Simulation summary

1. Sc4Zr2Al2SiC (space group I4/mmm), -2.4% uniaxial strain along [100]: PET-OMat-S (machine-learned potential) energy difference ΔE with respect to the unstrained lattice 4.464 meV/atom, uniaxial stress (tension positive) -2.870 GPa
2. C2H7N3S2 (space group P-1), at 3 GPa: SOGGA (remark: doubtful: the cell may not be fully relaxed) reciprocal of the direction-averaged inverse hole effective mass 3.135 m0